First-principles data

At the DFT (r2SCAN) level, rhombohedral BaF6Se (R-3m, rhombohedral) shows a shortest Se–F distance of 1.94 Å and a shortest Ba–F distance of 2.80 Å.
At the DFT (r2SCAN) level, orthorhombic IrPdB (iridium palladium boride) (Fdd2, orthorhombic) shows a shortest Ir–B distance of 2.11 Å and a shortest Pd–B distance of 2.26 Å.